{"compound": "CeSn₂I₈", "space_group": "C2/m", "method": "r²SCAN+rVV10", "volume [Å³/atom]": 43}
{"compound": "YPd₂Ga", "space_group": "Pnma", "method": "r2SCAN meta-GGA", "elastic constant (C11) [GPa]": 138, "elastic constant (C12) [GPa]": 113, "elastic constant (C13) [GPa]": 95.2, "elastic constant (C22) [GPa]": 196, "elastic constant (C23) [GPa]": 87.0, "elastic constant (C33) [GPa]": 156}
{"compound": "ordered Zr₃Ga₀.₅Al₀.₅", "space_group": "P6̄m2", "method": "r2SCAN meta-GGA", "elastic constant (C11) [GPa]": 156, "elastic constant (C12) [GPa]": 89.1, "elastic constant (C13) [GPa]": 61.4, "elastic constant (C33) [GPa]": 186, "elastic constant (C44) [GPa]": 55.0}
{"compound": "CsAcHgS₃", "space_group": "P2₁/m", "method": "r²SCAN+rVV10", "energy of formation [eV/atom]": -1.5}
{"compound": "U₂PtC₂", "space_group": "I4/mmm", "method": "r2SCAN meta-GGA", "elastic constant (C11) [GPa]": 231, "elastic constant (C12) [GPa]": 123, "elastic constant (C13) [GPa]": 89.2, "elastic constant (C33) [GPa]": 380, "elastic constant (C44) [GPa]": 56.1, "elastic constant (C66) [GPa]": 72.5}
{"compound": "La₄MgIn₁₂", "space_group": "Im3̄m", "method": "r2SCAN meta-GGA", "energy of formation [eV/atom]": -0.6}
{"compound": "YSc₄Zr", "space_group": "Amm2", "method": "r2SCAN meta-GGA", "bulk modulus [GPa]": 57}
{"compound": "C₇H₉NO₃", "space_group": "P2₁2₁2₁", "method": "r²SCAN+rVV10", "electrons per atom (filled shells, C 2p)": 2.8, "band centre from the valence band top (filled shells, C 2p) [eV]": -4.64, "electrons per atom (filled shells, H 1s)": 0.7, "band centre from the valence band top (filled shells, H 1s) [eV]": -5.06, "electrons per atom (filled shells, O 2p)": 4.4, "band centre from the valence band top (filled shells, O 2p) [eV]": -3.50}